| Formula | Symmetry | Case | Functional | Remark | Density of states at the Fermi level [states/eV per atom] |
|---|---|---|---|---|---|
| CsK<sub>4</sub> | C2/m, #12 | (010) surface plane, 11.0 Å slab | LDA | doubtful | 1.001 |